Task: estimate the r2SCAN result for Ru$_3$Ta$_2$Y (space group P4/mmm).
Answer: ρλ product along the least favorable axis 114 ×10⁻¹⁶ Ω m²

Q: What does r2SCAN give for PtNi$_4$Nb (space group F$\bar{4}$3m)?
A: The calculated band gap including spin-orbit coupling is 0.00 eV.

Q: What does r2SCAN give for CoHf$_2$B$_2$ (space group Cmmm)?
A: The average interband ε₂ between 800 and 2500 nm is 21.

Task: estimate the r2SCAN result for Ag$_2$Pd$_2$Mg (space group C2/m).
Answer: ΔE$_f$ -0.30 eV atom⁻¹